Si, interstitial Os (Os(i)), charge 0, spin 1, about Td symmetry, nucleus: Si with 4 Si at 2.36 Å, 6.08 Å from the atom with the most spin, mean of 24 alike | HSE06 | Voronoi spin population of the atom 0.004 electrons | p-orbital spin population in the atom's PAW sphere 0.001 electrons